According to rVV10, a neutral S-on-Se antisite in MoVS3Se (Pmm2) (24-atom cell, from the pure elements) has a formation energy E_f of -0.59 eV.

According to r2SCAN meta-GGA, a neutral La vacancy in LaY2In (I-4m2) (36-atom cell) has a mean outward NN displacement Δr around the defect of -0.114 angstrom and a maximum host-atom displacement Δr_max of 0.450 angstrom.

According to r2SCAN+rVV10, a neutral missing niobium atom in InNb2C MAX phase (P63/mmc) (32-atom host supercell, chemical potentials taken from the elemental phases) (remark: doubtful: it includes the strain energy of another functional's geometry) has a formation energy E_f of 3.13 eV.

According to DFT (PBEsol), β-Cr2N (P-31m) has a unit cell dimension a of 4.720 angstrom and a unit-cell parameter c of 4.356 angstrom. In the lab, it shows a = 4.8, c = 4.47 Å (ε, hexagonal).

According to r2SCAN meta-GGA, the (10-10) surface of YAgSn (P63mc) (8.1 Å film) has a nearest-neighbor distance averaged over all atoms of 2.905 angstrom, a z_max − z_min of the slab's atomic positions of 6.853 angstrom and a minimum atomic pair distance r_min of 2.809 angstrom.

At the r2SCAN meta-GGA level, a neutral nickel-on-cobalt antisite defect in Al3Ni2CoRu2 (R3m) (cell size N_atoms = 32) shows a N(E) within ~0.4 eV of E_F of 0.523 states/eV per atom, a spin polarization around the Fermi energy of -37.81 %, a total magnetic moment per cell of 10.66 μ_B and a largest atomic spin magnetic moment of 2.194 μ_B.

At the r2SCAN meta-GGA level, an antimony-on-silicon substitution in Pd5Si (Cmcm) (site fraction 1/6) shows a N(E) within ~0.4 eV of E_F of 0.663 states/eV per atom.

According to N12, Sn3NiIr7Ge (Cm) (remark: doubtful: it includes the strain energy of another functional's geometry) has a formation energy of -0.16 eV/atom.

At the BLYP level, a thin (010)-oriented layer of Zn2AuPd6 (~11 Å thick ({001} of the parent tetragonal lattice), outermost Pd replaced by Pt) shows a work function of 5.25 eV.

According to r2SCAN meta-GGA, a (100) slab of TcCs2Br4I2 (I4/mmm) (film thickness 3.9 Å) has a surface energy of 0.13 J/m2.

According to DFT (PBEsol), a thin (001)-oriented layer of AlPt6Y2 (ca. 12 Å thick, in the ordered crystal's own setting, outermost Pt sites occupied by Pd) has a work function of 4.45 eV.

At the r2SCAN+SOC level, a neutral platinum-on-yttrium antisite defect in Pt5RhY2 (Pbam) (32-atom host supercell, chemical potentials taken from the elemental phases) (remark: doubtful: it includes the strain energy of another functional's geometry) shows a formation energy E_f of 4.13 eV.

At the r2SCAN meta-GGA level, a (11-20) slab of Zn3La2Mg3 (R3m) (film thickness 7.5 Å) shows a N(E) within ~0.2 eV of E_F of 0.672 states/eV per atom.

According to PET-OMAD-S (machine-learned potential), Zn8AuCuHf2 (Immm) has a Voigt–Reuss–Hill shear modulus of 34.93 GPa, a Young's modulus (Voigt–Reuss–Hill average) of 95.18 GPa, a maximum zone-centre vibrational frequency of the computational cell of 241.8 cm^-1, an alloy formation enthalpy from the P6/mmm parent compounds HfAuZn4 and HfCuZn4 of 2.741 meV per atom, a VRH Poisson's ratio of 0.362 and a polycrystalline longitudinal elastic wave velocity v_l of 3.925 km s⁻¹.

According to HISS, Ga2ZnCo3 (P4/mmm) has a calculated energy gap of 0.00 eV.

According to DFT (PBEsol), a neutral missing ruthenium atom (6-fold site) in Ru7Ta6 (R-3m) (cell size N_atoms = 52) has a N(E) within ~0.4 eV of E_F of 1.111 states/eV per atom.

At the HSEsol level, a copper-on-zinc substitution in In2ZnTi (P4/mmm) (site fraction 1/8) shows a N(E) within ~0.4 eV of E_F of 0.265 states/eV per atom.

According to HSE06 hybrid DFT, Cu8Sb (I4/mmm) has a N(E) within ~0.4 eV of E_F of 0.239 states/eV per atom.

According to PET-OMat-S (machine-learned potential), CsPdBr3 (C2/m) has a K_0 of 6 GPa.

At the DFT (PBEsol) level, an indium-on-niobium substitution in Au2Nb (P6/mmm) (site fraction 1/9) shows a N(E) within ~0.4 eV of E_F of 0.445 states/eV per atom.

At the r2SCAN+D4 level, a (100) slab of Al2BaS4 (I422) (film thickness 11.5 Å) shows a CBM depth below vacuum of 2.52 eV.

According to r2SCAN+SOC, a neutral yttrium-on-platinum antisite defect in Pt2YLa2 (P4/mbm) (cell size N_atoms = 30) has a N(E) within ~0.4 eV of E_F of 0.939 states/eV per atom.

At the SCAN+rVV10 level, TaNbV2N4 (P-6m2) shows a N(E) within ~0.4 eV of E_F of 0.287 states/eV per atom.

According to SevenNet-l3i5 (machine-learned potential), an aluminum-on-vanadium substitution (6-fold site) in V2Mo2STe7 (P3m1) (site fraction 1/6) (remark: doubtful: it includes the strain energy of another functional's geometry) has a substitution energy E_sub of 1.02 eV.

At the r2SCAN meta-GGA level, AgBaF6 (C2/m) shows a unit cell dimension a of 6.637 angstrom, a b-axis length of 7.660 angstrom, a unit-cell parameter c of 4.817 angstrom, a theoretical density of 5.005 g cm⁻³, a nearest-neighbor distance averaged over all atoms of 2.070 angstrom and a conventional-cell β of 103.3 deg.

At the PET-OMat-S (machine-learned potential) level, a neutral N vacancy (next to 1 Ge, 2 Si and 1 Sn) in SnGe3Si2N8 (C2/m) (28-atom cell, from the pure elements) shows a formation energy E_f of 1.39 eV.

At the r2SCAN meta-GGA level, a neutral missing carbon atom (site 2 of 2) in Hf6C3N2O (P-1) (cell size N_atoms = 36) shows a N(E) within ~0.4 eV of E_F of 0.271 states/eV per atom.

According to HSE06 hybrid DFT, a neutral missing indium atom (site 2 of 2) in Ga5In3Sb8 (P-4m2) (cell size N_atoms = 32) has a calculated largest gap near E_F of 0.220 eV and a calculated gap between the highest occupied and lowest unoccupied levels of 0.000 eV.

According to PBEsol+DMFT, RuLaBa2O6 (R-3) has a long-time d-shell moment in the paramagnet (maximum over sites) of 2.411 μ_B and a largest instantaneous d-electron local moment of 2.720 μ_B.

At the r2SCAN+rVV10 level, a (11-20) slab of PtRu (R-3m) (film thickness 8.1 Å) shows a N(E) within ~0.2 eV of E_F of 1.532 states/eV per atom.

According to AM05, Re substituting for Mn in V2MoMn (P4/mmm) (1 in 8) has a N(E) within ~0.4 eV of E_F of 0.634 states/eV per atom.

According to DFT-LDA, a (100) slab of PdMgSrSi2 (I-4m2) (film thickness 4.2 Å) (remark: doubtful) has a N(E) within ~0.2 eV of E_F of 0.522 states/eV per atom.